{"formula": "Ba5Bi2OTe", "sg": "P4/mmm, #123", "xc": "GGA-PBEsol", "ΔHf [eV per atom]": -1.5}
{"formula": "Ta3BC3", "sg": "Imm2, #44", "xc": "HSE", "ΔHf [eV per atom]": -0.2}
{"formula": "Sc3RhCo2Ge3", "sg": "Amm2", "xc": "SevenNet-l3i5 (machine-learned potential)", "ΔHf [eV per atom]": -0.8}
{"formula": "CoAu6Al intermetallic", "sg": "P4/mmm, #123", "xc": "MACE-MPA-0 (machine-learned potential)", "remark": "not the ground state", "ΔHf [eV per atom]": 0.0}
{"formula": "Sr2RhCoSi2 (strontium rhodium cobalt silicide)", "sg": "P-4m2, #115", "xc": "LDA", "remark": "doubtful: it includes the strain energy of another functional's geometry", "ΔHf [eV per atom]": -0.7}
{"formula": "Ta5Nb5Mn2", "sg": "Pmm2", "case": "Pmm2 order with 52% unlike pairs", "xc": "GGA-PBEsol", "ΔHf [eV per atom]": 0.0}
{"formula": "TaMo2BC", "sg": "Pmc2_1, #26", "xc": "MACE-MPA-0 (machine-learned potential)", "ΔHf [eV per atom]": -0.1}
{"formula": "Li5NI2", "sg": "Immm, #71", "xc": "LAK", "ΔHf [eV per atom]": -1.0}
{"formula": "W2Sn3S2Se8", "sg": "P3m1, #156", "xc": "HSE", "remark": "doubtful: it includes the strain energy of another functional's geometry", "ΔHf [eV per atom]": -0.3}
{"formula": "Hf3Nb3Pt2 intermetallic", "sg": "Pmm2, #25", "xc": "GGA-PBEsol", "ΔHf [eV per atom]": -0.5}
{"formula": "Yb3InN2 (ytterbium indium nitride)", "sg": "P6_3/mmc, #194", "xc": "GGA-PBEsol", "ΔHf [eV per atom]": -0.9}
{"formula": "ZrB12 (zirconium boride)", "sg": "Fm-3m, #225", "xc": "PBEsol+SOC", "ΔHf [eV per atom]": -0.2}
{"formula": "NaNbF3 (sodium niobium fluoride)", "sg": "Imma, #74", "xc": "N12", "remark": "doubtful: the cells may be in different spin or electronic states, so their differences needn't come from the stated change", "ΔHf [eV per atom]": -2.1}
{"formula": "Cu2RhI6", "sg": "R-3", "xc": "r²SCAN+D3(BJ)", "ΔHf [eV per atom]": -0.4}
{"formula": "LaCo12B6 (lanthanum cobalt boride)", "sg": "R-3m, #166", "xc": "SevenNet-0 (machine-learned potential)", "ΔHf [eV per atom]": -0.4}
{"formula": "NaInBi", "sg": "P1", "xc": "LDA", "ΔHf [eV per atom]": -0.2}
{"formula": "Y6HgIn5 intermetallic", "sg": "Cmmm, #65", "xc": "MACE-MPA-0 (machine-learned potential)", "ΔHf [eV per atom]": -0.5}
{"formula": "NiCu6In intermetallic", "sg": "P-6m2, #187", "xc": "GGA-PBEsol", "ΔHf [eV per atom]": 0.0}
{"formula": "CdHfF6 (cadmium hafnium fluoride)", "sg": "R-3, #148", "xc": "GGA-PBEsol", "ΔHf [eV per atom]": -3.2}
{"formula": "CsBrF6", "sg": "R-3m", "xc": "r²SCAN", "ΔHf [eV per atom]": -1.6}
{"formula": "TaMnPd6 intermetallic", "sg": "P-6m2, #187", "xc": "HSE", "remark": "doubtful: it includes the strain energy of another functional's geometry", "ΔHf [eV per atom]": -0.6}
{"formula": "B1 ZrN", "measured": "formation enthalpy -87 kcal/mol, or -1.89 eV/atom (298 K)", "xc": "WC", "remark": "doubtful: it includes the strain energy of another functional's geometry", "ΔHf [eV per atom]": -2.2}
{"formula": "La2Ag3Al4Ge (lanthanum silver aluminum germanide)", "sg": "P-4m2, #115", "xc": "mBEEF", "remark": "doubtful: it includes the strain energy of another functional's geometry", "ΔHf [eV per atom]": -0.5}
{"formula": "Fe4CoPt3", "sg": "P4/mmm", "xc": "PET-OMat-S (machine-learned potential)", "ΔHf [eV per atom]": -0.2}